Calculated properties

Calculations on Ga4 Ti2 Zr1 (space group I4/mmm, #139) (DFT-r2SCAN optimised crystal structure) with r²SCAN + spin-orbit coupling yield a product ρλ of resistivity and mean free path (constant mean free path, along a) of 18.3 ×10⁻¹⁶ Ω m², a product ρλ of resistivity and mean free path (constant mean free path, along c) of 8.77 ×10⁻¹⁶ Ω m² and a product ρλ of resistivity and mean free path (constant mean free path, from the conductivity's mean over directions) of 13.4 ×10⁻¹⁶ Ω m².
Calculations on Mg1 P4 Rh6 (space group P$\bar{6}$m2, #187) (DFT-r2SCAN optimised crystal structure) with r2SCAN yield a product ρλ of resistivity and mean free path (constant mean free path, along a) of 24.1 ×10⁻¹⁶ Ω m², a product ρλ of resistivity and mean free path (constant mean free path, along c) of 23.1 ×10⁻¹⁶ Ω m² and a product ρλ of resistivity and mean free path (constant mean free path, from the conductivity's mean over directions) of 23.8 ×10⁻¹⁶ Ω m².
Calculations on Al1 Ge1 Y1 (space group Cmcm, #63) (relaxed using the r2SCAN functional, a the shortest axis and b the longest) with LAK yield a product ρλ of resistivity and mean free path (constant mean free path, along a) of 14.7 ×10⁻¹⁶ Ω m², a product ρλ of resistivity and mean free path (constant mean free path, along b) of 30.6 ×10⁻¹⁶ Ω m², a product ρλ of resistivity and mean free path (constant mean free path, along c) of 22.8 ×10⁻¹⁶ Ω m² and a product ρλ of resistivity and mean free path (constant mean free path, from the conductivity's mean over directions) of 20.8 ×10⁻¹⁶ Ω m².
With PBEsol, we obtain for LuNi$_2$ Laves phase (DFT-r2SCAN optimised crystal structure) a product ρλ of resistivity and mean free path (constant mean free path) of 15.7 ×10⁻¹⁶ Ω m².
With r²SCAN + spin-orbit coupling, we obtain for LuNi4P2 (space group P42/mnm) (r2SCAN structure) a product ρλ of resistivity and mean free path (constant mean free path, along a) of 21.1 ×10⁻¹⁶ Ω m², a product ρλ of resistivity and mean free path (constant mean free path, along c) of 12.9 ×10⁻¹⁶ Ω m² and a product ρλ of resistivity and mean free path (constant mean free path, from the conductivity's mean over directions) of 17.4 ×10⁻¹⁶ Ω m².
Calculations on Ca2Pd3Sb4 (space group I4/mmm) (r2SCAN structure) with HSE06 yield a product ρλ of resistivity and mean free path (constant mean free path, along a) of 14.4 ×10⁻¹⁶ Ω m², a product ρλ of resistivity and mean free path (constant mean free path, along c) of 111 ×10⁻¹⁶ Ω m² and a product ρλ of resistivity and mean free path (constant mean free path, from the conductivity's mean over directions) of 20.3 ×10⁻¹⁶ Ω m².
With LAK, we obtain for B1 Nb5 Si3 (space group P6$_3$/mcm, #193) (DFT-r2SCAN optimised crystal structure) a product ρλ of resistivity and mean free path (constant mean free path, along a) of 17.9 ×10⁻¹⁶ Ω m², a product ρλ of resistivity and mean free path (constant mean free path, along c) of 14.2 ×10⁻¹⁶ Ω m² and a product ρλ of resistivity and mean free path (constant mean free path, from the conductivity's mean over directions) of 16.4 ×10⁻¹⁶ Ω m².
Calculations on SnNb3S6 (space group P63/mcm) (r2SCAN structure) with r²SCAN + spin-orbit coupling yield a product ρλ of resistivity and mean free path (constant mean free path, along a) of 25.7 ×10⁻¹⁶ Ω m², a product ρλ of resistivity and mean free path (constant mean free path, along c) of 771 ×10⁻¹⁶ Ω m² and a product ρλ of resistivity and mean free path (constant mean free path, from the conductivity's mean over directions) of 37.9 ×10⁻¹⁶ Ω m².
With r²SCAN + spin-orbit coupling, we obtain for Al2 H2 Sr1 (space group P$\bar{3}$m1, #164) (DFT-r2SCAN optimised crystal structure) a product ρλ of resistivity and mean free path (constant mean free path, along a) of 123 ×10⁻¹⁶ Ω m², a product ρλ of resistivity and mean free path (constant mean free path, along c) of 166 ×10⁻¹⁶ Ω m² and a product ρλ of resistivity and mean free path (constant mean free path, from the conductivity's mean over directions) of 135 ×10⁻¹⁶ Ω m².
Calculations on La3 N6 Nb2 (space group I4/mmm, #139) (DFT-r2SCAN optimised crystal structure) with r2SCAN yield a product ρλ of resistivity and mean free path (constant mean free path, along a) of 24.9 ×10⁻¹⁶ Ω m², a product ρλ of resistivity and mean free path (constant mean free path, along c) of 532 ×10⁻¹⁶ Ω m² and a product ρλ of resistivity and mean free path (constant mean free path, from the conductivity's mean over directions) of 36.6 ×10⁻¹⁶ Ω m².
With PBEsol, we obtain for Cd3 Y1 (space group Cmcm, #63) (structure optimized with r2SCAN, axes chosen so that b > a > c) a product ρλ of resistivity and mean free path (constant mean free path, along a) of 19.4 ×10⁻¹⁶ Ω m², a product ρλ of resistivity and mean free path (constant mean free path, along b) of 17.7 ×10⁻¹⁶ Ω m², a product ρλ of resistivity and mean free path (constant mean free path, along c) of 11.9 ×10⁻¹⁶ Ω m² and a product ρλ of resistivity and mean free path (constant mean free path, from the conductivity's mean over directions) of 15.6 ×10⁻¹⁶ Ω m².
Calculations on Mo6 S8 Sb1 (space group R$\bar{3}$, #148) (DFT-r2SCAN optimised crystal structure) with HSE06 yield a product ρλ of resistivity and mean free path (constant mean free path, along a) of 71.5 ×10⁻¹⁶ Ω m², a product ρλ of resistivity and mean free path (constant mean free path, along c) of 26.0 ×10⁻¹⁶ Ω m² and a product ρλ of resistivity and mean free path (constant mean free path, from the conductivity's mean over directions) of 45.2 ×10⁻¹⁶ Ω m².
With r2SCAN, we obtain for Pd5 Se1 Tl1 (space group P4/mmm, #123) (DFT-r2SCAN optimised crystal structure) a product ρλ of resistivity and mean free path (constant mean free path, along a) of 19.4 ×10⁻¹⁶ Ω m², a product ρλ of resistivity and mean free path (constant mean free path, along c) of 19.3 ×10⁻¹⁶ Ω m² and a product ρλ of resistivity and mean free path (constant mean free path, from the conductivity's mean over directions) of 19.3 ×10⁻¹⁶ Ω m².
Calculations on P7 Ru12 Sc2 (space group P$\bar{6}$, #174) (DFT-r2SCAN optimised crystal structure) with HSE06 yield a product ρλ of resistivity and mean free path (constant mean free path, along a) of 60.4 ×10⁻¹⁶ Ω m², a product ρλ of resistivity and mean free path (constant mean free path, along c) of 15.4 ×10⁻¹⁶ Ω m² and a product ρλ of resistivity and mean free path (constant mean free path, from the conductivity's mean over directions) of 30.7 ×10⁻¹⁶ Ω m².
With r2SCAN, we obtain for CaZnSn (space group P63mc) (r2SCAN structure) a product ρλ of resistivity and mean free path (constant mean free path, along a) of 87.4 ×10⁻¹⁶ Ω m², a product ρλ of resistivity and mean free path (constant mean free path, along c) of 159 ×10⁻¹⁶ Ω m² and a product ρλ of resistivity and mean free path (constant mean free path, from the conductivity's mean over directions) of 103 ×10⁻¹⁶ Ω m².
With r²SCAN + spin-orbit coupling, we obtain for anti-CdI2-type disilver fluoride (DFT-r2SCAN optimised crystal structure) a product ρλ of resistivity and mean free path (constant mean free path, along a) of 17.0 ×10⁻¹⁶ Ω m², a product ρλ of resistivity and mean free path (constant mean free path, along c) of 100 ×10⁻¹⁶ Ω m² and a product ρλ of resistivity and mean free path (constant mean free path, from the conductivity's mean over directions) of 23.5 ×10⁻¹⁶ Ω m².
With HSE06, we obtain for Ni3In2S2 (space group R-3m) (r2SCAN structure) a product ρλ of resistivity and mean free path (constant mean free path, along a) of 18.3 ×10⁻¹⁶ Ω m², a product ρλ of resistivity and mean free path (constant mean free path, along c) of 40.1 ×10⁻¹⁶ Ω m² and a product ρλ of resistivity and mean free path (constant mean free path, from the conductivity's mean over directions) of 22.4 ×10⁻¹⁶ Ω m².
With PBEsol, we obtain for Ag1 P1 Pt5 (space group P4/mmm, #123) (DFT-r2SCAN optimised crystal structure) (remark: the lattice has imaginary phonons at 295 K in one or more functionals) a product ρλ of resistivity and mean free path (constant mean free path, along a) of 8.69 ×10⁻¹⁶ Ω m², a product ρλ of resistivity and mean free path (constant mean free path, along c) of 9.23 ×10⁻¹⁶ Ω m² and a product ρλ of resistivity and mean free path (constant mean free path, from the conductivity's mean over directions) of 8.86 ×10⁻¹⁶ Ω m².
With PBEsol, we obtain for B3 Mo3 Ni1 (space group Cmcm, #63) (structure optimized with r2SCAN, axes chosen so that c > b > a) a product ρλ of resistivity and mean free path (constant mean free path, along a) of 15.5 ×10⁻¹⁶ Ω m², a product ρλ of resistivity and mean free path (constant mean free path, along b) of 13.3 ×10⁻¹⁶ Ω m², a product ρλ of resistivity and mean free path (constant mean free path, along c) of 14.6 ×10⁻¹⁶ Ω m² and a product ρλ of resistivity and mean free path (constant mean free path, from the conductivity's mean over directions) of 14.4 ×10⁻¹⁶ Ω m².
Calculations on Al2 Pd1 (space group Fm$\bar{3}$m, #225) with r²SCAN + spin-orbit coupling (remark: not checked against measurements) yield a product ρλ of resistivity and mean free path (constant mean free path) of 7.91 ×10⁻¹⁶ Ω m².
With HSE06, we obtain for Cu1 Ge4 Hf2 (space group Cmcm, #63) (structure optimized with r2SCAN, axes chosen so that b > a > c) a product ρλ of resistivity and mean free path (constant mean free path, along a) of 16.4 ×10⁻¹⁶ Ω m², a product ρλ of resistivity and mean free path (constant mean free path, along b) of 47.4 ×10⁻¹⁶ Ω m², a product ρλ of resistivity and mean free path (constant mean free path, along c) of 19.1 ×10⁻¹⁶ Ω m² and a product ρλ of resistivity and mean free path (constant mean free path, from the conductivity's mean over directions) of 22.3 ×10⁻¹⁶ Ω m².
Calculations on Bi5 La3 Mg1 (space group P6$_3$/mcm, #193) (DFT-r2SCAN optimised crystal structure) with r²SCAN + spin-orbit coupling (remark: without dispersion, so weakly bound layers or chains may lie too far apart) yield a product ρλ of resistivity and mean free path (constant mean free path, along a) of 71.9 ×10⁻¹⁶ Ω m², a product ρλ of resistivity and mean free path (constant mean free path, along c) of 36.5 ×10⁻¹⁶ Ω m² and a product ρλ of resistivity and mean free path (constant mean free path, from the conductivity's mean over directions) of 54.3 ×10⁻¹⁶ Ω m².
Calculations on Co3 Ga16 Y4 (space group P4/mmm, #123) (DFT-r2SCAN optimised crystal structure) with r²SCAN + spin-orbit coupling yield a product ρλ of resistivity and mean free path (constant mean free path, along a) of 30.6 ×10⁻¹⁶ Ω m², a product ρλ of resistivity and mean free path (constant mean free path, along c) of 105 ×10⁻¹⁶ Ω m² and a product ρλ of resistivity and mean free path (constant mean free path, from the conductivity's mean over directions) of 40.1 ×10⁻¹⁶ Ω m².
Calculations on In1 La1 Pd2 (space group P6$_3$/mmc, #194) (DFT-r2SCAN optimised crystal structure) with r2SCAN yield a product ρλ of resistivity and mean free path (constant mean free path, along a) of 11.9 ×10⁻¹⁶ Ω m², a product ρλ of resistivity and mean free path (constant mean free path, along c) of 22.9 ×10⁻¹⁶ Ω m² and a product ρλ of resistivity and mean free path (constant mean free path, from the conductivity's mean over directions) of 14.1 ×10⁻¹⁶ Ω m².
Calculations on BaCu8P4 (space group I4/m) (r2SCAN structure) with PBEsol yield a product ρλ of resistivity and mean free path (constant mean free path, along a) of 30.3 ×10⁻¹⁶ Ω m², a product ρλ of resistivity and mean free path (constant mean free path, along c) of 12.6 ×10⁻¹⁶ Ω m² and a product ρλ of resistivity and mean free path (constant mean free path, from the conductivity's mean over directions) of 20.6 ×10⁻¹⁶ Ω m².
With r2SCAN, we obtain for CuBe2 (space group Fd-3m) (r2SCAN structure) a product ρλ of resistivity and mean free path (constant mean free path) of 13.3 ×10⁻¹⁶ Ω m².
Calculations on WGe$_2$ (tungsten digermanide) (space group Pnma, #62) (r2SCAN-relaxed structure, b < a < c) with PBEsol yield a product ρλ of resistivity and mean free path (constant mean free path, along a) of 75.1 ×10⁻¹⁶ Ω m², a product ρλ of resistivity and mean free path (constant mean free path, along b) of 46.3 ×10⁻¹⁶ Ω m², a product ρλ of resistivity and mean free path (constant mean free path, along c) of 69.2 ×10⁻¹⁶ Ω m² and a product ρλ of resistivity and mean free path (constant mean free path, from the conductivity's mean over directions) of 60.8 ×10⁻¹⁶ Ω m².
Calculations on Ge1 Li1 (space group I4$_1$/a, #88) (DFT-r2SCAN optimised crystal structure) with PBEsol yield a product ρλ of resistivity and mean free path (constant mean free path, along a) of 72.8 ×10⁻¹⁶ Ω m², a product ρλ of resistivity and mean free path (constant mean free path, along c) of 76.9 ×10⁻¹⁶ Ω m² and a product ρλ of resistivity and mean free path (constant mean free path, from the conductivity's mean over directions) of 74.1 ×10⁻¹⁶ Ω m².
With PBEsol, we obtain for Ba1 Sn3 (space group P6$_3$/mmc, #194) (DFT-r2SCAN optimised crystal structure) a product ρλ of resistivity and mean free path (constant mean free path, along a) of 47.2 ×10⁻¹⁶ Ω m², a product ρλ of resistivity and mean free path (constant mean free path, along c) of 8.58 ×10⁻¹⁶ Ω m² and a product ρλ of resistivity and mean free path (constant mean free path, from the conductivity's mean over directions) of 18.9 ×10⁻¹⁶ Ω m².
With HSE06, we obtain for RhSb (space group Pnma) (r2SCAN structure, axes b < a < c) a product ρλ of resistivity and mean free path (constant mean free path, along a) of 21.4 ×10⁻¹⁶ Ω m², a product ρλ of resistivity and mean free path (constant mean free path, along b) of 18.7 ×10⁻¹⁶ Ω m², a product ρλ of resistivity and mean free path (constant mean free path, along c) of 21.8 ×10⁻¹⁶ Ω m² and a product ρλ of resistivity and mean free path (constant mean free path, from the conductivity's mean over directions) of 20.5 ×10⁻¹⁶ Ω m².
With HSE06, we obtain for Ta2Te3 (space group C2/m) (r2SCAN structure, axes b < c < a) (remark: without dispersion, so weakly bound layers or chains may lie too far apart) a product ρλ of resistivity and mean free path (constant mean free path, from the conductivity's mean over directions) of 59.6 ×10⁻¹⁶ Ω m².
Calculations on Hf1 Os1 P1 (space group P$\bar{6}$2m, #189) (DFT-r2SCAN optimised crystal structure) with HSE06 yield a product ρλ of resistivity and mean free path (constant mean free path, along a) of 28.4 ×10⁻¹⁶ Ω m², a product ρλ of resistivity and mean free path (constant mean free path, along c) of 10.0 ×10⁻¹⁶ Ω m² and a product ρλ of resistivity and mean free path (constant mean free path, from the conductivity's mean over directions) of 17.6 ×10⁻¹⁶ Ω m².